Calculated properties

Crystal  Space group  System  Theory  Remark  Substitution energy [eV]
Ni6CuAl5  C2/m  Fe substituting for Ni (next to 7 Al, 1 Cu and 6 Ni), 1 in 12  PET-OMat-S (machine-learned potential)  -  0.7
In2MnZr2S6  C2/m  Pb substituting for In, 1 in 6  MS1  not the ground state; doubtful: it includes the strain energy of another functional's geometry  0.6
tetragonal ordered YCu2Ga0.5Al1.5  P-4m2  Si substituting for Ga, 1 in 4  DFT (LDA)  doubtful: it includes the strain energy of another functional's geometry  -0.2
hexagonal Fe6MnGe  P-6m2  Zn substituting for Fe (site 2 of 2), 1 in 18  PET-OMat-S (machine-learned potential)  -  0.4